First-principles data

- namansilite (MnNaSi2O6), element: Na: r2SCAN+U avg. E_bind of interstitial Na 1.90 eV atom⁻¹, average Na insertion potential vs. Na metal 1.90 V, volume expansion upon Na insertion 27.3 %, sodium atoms accommodated per host formula unit 1, energy above the convex hull of competing phases when fully loaded with sodium 15 meV atom⁻¹